Simulation summary

a parallel bilayer of GaS on H-MoTe2 midway between AbA BccB and AbA CaaC stacking, sites lettered from the bottom, anions in capitals, strained to a common lattice by HSE06-D3(BJ) on r2SCAN+rVV10 geometries (remark: not checked against measurements; sensitive to the layer spacing, which this method didn't relax) → energy relative to AbA BccB stacking 33.66 meV per unit cell
parallel bilayer of GaSe-type AlS on H-MoTe2 in AbA CaaC stacking, registry given bottom first, anions in caps, strained to a shared lattice constant a by r2SCAN+rVV10 (remark: not checked against measurements) → energy relative to AbA BccB stacking 7.88 meV per unit cell, interlayer separation measured between the facing planes of atoms 3.496 angstrom, dipole potential step (upper vacuum relative to lower vacuum) 74.2 mV, frequency of the shearing vibration between rigid layers 15.1 cm⁻¹, rigid-layer LBM frequency 31.1 cm⁻¹, areal density of electrons transferred from the bottom to the top layer -1.58 ×10¹² cm⁻²